scission of chemisorbed CH2CCCCH2 into adsorbed CH2CC and adsorbed CH2C on CsCl-type RuSi(110) with Ru/Si termination was studied in rev-vdW-DF2 (remark: this method missed its lab check), where its activation barrier from the adsorbed reactant equals 0.80 eV and its energy of the transition state relative to the gas-phase reactant equals -1.70 eV.
Within optB88-vdW//rev-vdW-DF2, the reaction Mo(CH3)F4* → MoF4* + CH3* on Mo(110) (remark: the same calculation in rev-vdW-DF2 missed its lab check) is found to have an activation barrier from the adsorbed reactant of 0.61 eV.
Within rev-vdW-DF2, the surface reaction I2* → 2 I* over the Si-terminated (10-12) plane of NbSi2 (remark: this method missed its lab check; the saddle is mainly another motion than the bond's breaking) is found to have an activation barrier from the adsorbed reactant of 0.03 eV and an energy of the transition state relative to the gas-phase reactant of -0.71 eV.
Within r2SCAN+rVV10//rev-vdW-DF2, the elementary step CH3CCHC(CH2)O* → CH3CCHCCH2* + O* at the Ni/Si-terminated (111) surface of NiSi (remark: the same calculation in rev-vdW-DF2 missed its lab check) is found to have an activation barrier from the adsorbed reactant of 1.21 eV.
Within RPBE//rev-vdW-DF2, the reaction HI* → H* + I* on Sc/Si-terminated ScSi(010) (axes c < a < b) (remark: the saddle is mainly another motion than the bond's breaking) is found to have an activation barrier from the adsorbed reactant of 0.14 eV and an energy of the transition state relative to the gas-phase reactant of -0.09 eV.
Within optB88-vdW//rev-vdW-DF2, surface decomposition of MoOBr4* to MoBr4* + O* on the Si termination of tetragonal-phase MoSi2(112) (remark: the same calculation in rev-vdW-DF2 missed its lab check; the surface itself rearranges; a lower path, on which other bonds change too, may exist; only an estimate, as no saddle converged) is found to have an activation barrier from the adsorbed reactant of 0.34 eV.
Within optB88-vdW//rev-vdW-DF2, the decomposition of the WBr adsorbate to W and Br adatoms on silicon-terminated tetragonal WSi2(112) (remark: the same calculation in rev-vdW-DF2 missed its lab check) is found to have an activation barrier from the adsorbed reactant of 1.19 eV.
the reaction Mo((CH3)3CN)* → Mo(CH3C(CH2)(CH3)N)* + H* on Mo/N-terminated β-Mo2N(001) was studied in RPBE//rev-vdW-DF2 (remark: the program warned about an electronic state), where its activation barrier from the adsorbed reactant equals 1.07 eV.